DFT results

Compound; Space group; Case; Method; Remark; Result; observed
monoclinic ordered Cd₀.₄Zn₀.₆Se₀.₂Te₀.₈; #8; neutral Zn antisite on the Te site (site 4 of 4), simulation box of 30 atoms; PBEsol; -; "average nearest-neighbor outward relaxation at the defect site -0.059 angstrom; displacement d_max of the most displaced host atom 0.150 angstrom"; -
AgCu; P4/nmm; (110) surface, 7.9 Å film; rev-vdW-DF2; doubtful: it includes the strain energy of another functional's geometry; surface energy γ 1.30 J m⁻²; -
(010) monoclinic Cu₅Ni surface; #12; 3.8 Å thick; PBE; -; work function φ 4.71 eV; -
(11-20) trigonal Al₂CuNiPt surface; #156; 8.1 Å thick; revPBE; -; density of electronic states g(E) within roughly 0.2 eV on either side of the Fermi level 0.534 states/eV per atom; -
(11-20) rhombohedral ordered Hg₀.₄Mg₀.₆S₀.₈Se₀.₂ surface; #160; 8.2 Å thick; HSE06; -; electron affinity (EA) 3.85 eV; -
monoclinic BrCl₂Ge₃I₆Rb₃; #8; -; PBEsol; -; calculated band gap 0.47 eV; -
rhombohedral ordered SnSe₀.₅Te₀.₅; #166; In replacing Sn, site fraction 1/14; PBEsol; -; "lattice parameter a 4.326 angstrom; lattice parameter c 20.97 angstrom; average of the 6 shortest interatomic distances from the doping site 3.044 angstrom; relative change in volume per atom -0.489 %"; -
rhombohedral ordered Sc₀.₅Al₀.₅N; #166; Si replacing Al, site fraction 1/8; LDA; doubtful: it includes the strain energy of another functional's geometry; substitution energy 1.21 eV; -
orthorhombic B₂Os₂Th; #70; -; r²SCAN+rVV10; -; density of electronic states g(E) within roughly 0.4 eV on either side of the Fermi level 0.307 states/eV per atom; -
triclinic Al₃As₂Ga₃Sb₄; #1; Sn replacing Al (next to 2 As and 2 Sb), site fraction 1/6; PET-OMat-S (machine-learned potential); -; substitution energy 0.71 eV; -
orthorhombic Ir₂Ti₃W₃; #25; Ta replacing W (site 1 of 2), 8.33% Ta-doped; r2SCAN; -; "lattice parameter a 4.947 angstrom; unit cell dimension b 5.042 angstrom; lattice parameter c 4.984 angstrom; average of the 14 shortest interatomic distances from the doping site 2.918 angstrom; relative change in volume per atom 0.430 %"; -
In6Al4As8SbP; P1; -; r²SCAN+D3(BJ); doubtful: it includes the strain energy of another functional's geometry; formation energy -0.42 eV per atom; -
MoAl12; Im-3; (001) surface, 3.8 Å film; LDA; -; density of electronic states g(E) within roughly 0.2 eV on either side of the Fermi level 0.713 states/eV per atom; -
rhombohedral CZr; #160; -; PBE; -; formation energy -0.53 eV per atom; CZr (cubic, Fm-3m): formation enthalpy -47.7 kcal/mol
trigonal ordered In₀.₅Al₀.₅N; #156; neutral Al vacancy, 36 atoms per supercell, pure elements as reference; WC; doubtful: it includes the strain energy of another functional's geometry; formation energy 8.55 eV; -
Ni3Ag; Pm-3m; -; PBEsol; -; volume 11.9 Å³/atom; -